Computed values

Calculations on Cd5TeS4 (space group I-4) with r²SCAN yield a theoretical Kane energy at the minimum direct band gap of 6.02 eV.
With r²SCAN, we obtain for CaBe2N2 (space group I4/mcm) (gap: HSE06, wavelength: 589, thickness: 500) a theoretical Kane energy at the minimum direct band gap of 0.00 eV.
With r²SCAN+rVV10, we obtain for Ag2SiS3 (space group P21/c) a theoretical Kane energy at the minimum direct band gap of 0.00 eV.
With r²SCAN, we obtain for BeCu₂GeTe₄ (space group I4̄) a theoretical Kane energy at the minimum direct band gap of 1.71 eV.
With r²SCAN, we obtain for Y3GaS6 (space group Cmc21) a theoretical Kane energy at the minimum direct band gap of 0.00 eV.
With r²SCAN+rVV10, we obtain for SbSe₂ (space group Cmc2₁) a theoretical Kane energy at the minimum direct band gap of 1.05 eV and a theoretical energy of the absorption threshold above the fundamental gap of 0.07 eV.
Calculations on B1 CaO (gap: G0W0, wavelength: 589, thickness: 500) with r²SCAN yield a theoretical Kane energy at the minimum direct band gap of 3.07 eV.
With r²SCAN+rVV10, we obtain for In₃PTe₃ (space group R3m) a theoretical Kane energy at the minimum direct band gap of 8.88 eV and a theoretical energy of the absorption threshold above the fundamental gap of 0.04 eV.
With r²SCAN, we obtain for MgTiN2 (space group R-3m) a theoretical Kane energy at the minimum direct band gap of 2.32 eV.
With r²SCAN, we obtain for MgO₆Ta₂ (space group P4₂/mnm) a theoretical Kane energy at the minimum direct band gap of 0.00 eV.
Calculations on As₂SSe₂ (space group C2/m) with r²SCAN yield a theoretical Kane energy at the minimum direct band gap of 2.21 eV.
With r²SCAN, we obtain for Mg2Hg2TeSe3 (space group C2) (gap: HSE06, wavelength: 1064, thickness: 500) a theoretical Kane energy at the minimum direct band gap of 2.95 eV.
Calculations on CuGdS₂ (space group P2₁/c) with r²SCAN yield a theoretical Kane energy at the minimum direct band gap of 1.12 eV.
With r²SCAN+rVV10, we obtain for Fe2TiSi (space group Fm-3m) a theoretical Kane energy at the minimum direct band gap of 1.05 eV.
With r²SCAN, we obtain for In2O3 (space group Pbcn) a theoretical Kane energy at the minimum direct band gap of 0.00 eV.
Calculations on InKTe₂ (space group I4̄2d) with r²SCAN+rVV10 yield a theoretical Kane energy at the minimum direct band gap of 1.71 eV.